First-principles data

According to HSE06 hybrid DFT, ZrIr2SSe5 (Cm) (at 3 GPa) (remark: doubtful: the average over energy may be far from the value at the Fermi level itself, and can even change the other way) has a density of states within about 0.2 eV of the Fermi level of 0.387 states/eV per atom. At the optB88-vdW+U level, Sr4AgAs (P2/m) shows a density of states within about 0.2 eV of the Fermi level of 0.656 states/eV per atom. According to r2SCAN meta-GGA, Sc2MoAl3 (R-3m) has a density of states within about 0.2 eV of the Fermi level of 0.721 states/eV per atom, a Drude plasma energy (mean over directions) of 3.763 eV, a Drude plasma energy (in the basal plane) of 3.781 eV, a Drude plasma energy (along c) of 3.727 eV, a resistivity times mean free path, ρλ (mean over directions) of 13.84 10⁻¹⁶ Ω m² and a resistivity times mean free path, ρλ (in the basal plane) of 13.28 10⁻¹⁶ Ω m². According to HSE06 hybrid DFT, B20 NiSi (P213) (-3% biaxial strain in the (001) plane, other dimensions held) has a density of states within about 0.2 eV of the Fermi level of 0.195 states/eV per atom, an energy relative to the unstrained cell of 27.63 meV/atom and a mean in-plane stress, positive in tension of -14.31 GPa.